DFT results

At the HSE06 hybrid DFT level, interstitial O in amorphous Ga-Zn oxide (Ga:Zn = 5:1) (at a site where it rests at charge 0 as a peroxide ion, with O bonded to Ga at 1.87 Å, and O bonded to Ga at 1.87 Å, Ga at 2.11 Å) (remark: a learned potential made the glass; not checked against measurements, and a related check on crystals missed; one site in one model; includes a lasting rearrangement of the glass) shows a (0/2−) transition level above the valence band of 1.73 eV.
At the r2SCAN meta-GGA level, an interstitial Ag atom in hydrogenated amorphous silicon containing 10 at.% hydrogen (mean over the most stable site of each cell) (remark: not checked against measurements; a learned potential made the glass) shows a (+/−) transition level above the valence band of 0.60 eV.
According to HSE06 hybrid DFT, (O_Te–V_Te) pair, both in one Te plane, in free-standing trigonal-prismatic (2H) monolayer MoTe2 (remark: the defect holds the carrier little better than the perfect sheet does; such values missed their lab check) has a (−/2−) double acceptor level above the valence band of 1.92 eV, a (−/2−) double acceptor level below the conduction band of -0.35 eV and a (-1/-2) charge transition level relative to the vacuum level of -3.30 eV.
According to dielectric-dependent range-separated hybrid r2SCAN, (Cr_MoV_S) pair in suspended monolayer 2H-MoS2 (remark: such values missed their lab check) has a (+/0) donor level above the valence band of 0.42 eV, a (+/0) donor level below the conduction band of 2.33 eV, a (+1/0) charge transition level relative to the vacuum level of -6.24 eV, a (0/−) acceptor level above the valence band of 1.53 eV, a (0/−) acceptor level below the conduction band of 1.22 eV and a (0/-1) charge transition level relative to the vacuum level of -5.13 eV.